Computed values

pristine RuAl (110) facet, surface Ru atom (bonded to 6 Al and 4 Ru, and to N of the adsorbate; level with the adsorbate-free surface's top heavy atom; one of 2 alike) beside reacted NF3 (split into N (on Al and Ru) and 3 × F (on Al and Ru)), areal coverage of 1.00 per square nanometer | RPBE ΔSCF on r2SCAN+rVV10 geometries (remark: its lab check passed, but had no case like this; other products may be lower) | Ru 3d5/2 BE shift from the substrate signal 0.61 eV